First-principles data

gaseous Ti(NMe2), name: (dimethylamido)titanium; PBE0-D3(BJ)//ωB97X-D3(BJ) (remark: not checked against measurements); anion vertical detachment energy 0.59 eV
gaseous C4H2, name: butadiyne; B2GP-PLYP-D3(BJ)//ωB97X-D3(BJ) (remark: not checked against measurements; the ion is at best metastable); anion vertical detachment energy 0.61 eV
gaseous ReO, name: rhenium monoxide; CCSD(T)//ωB97X-D3(BJ) (remark: not checked against measurements); anion vertical detachment energy 1.86 eV
gaseous FeOCl, name: chlorooxoiron; ωB97M-V//ωB97X-D3(BJ) (remark: not checked against measurements); anion vertical detachment energy 2.87 eV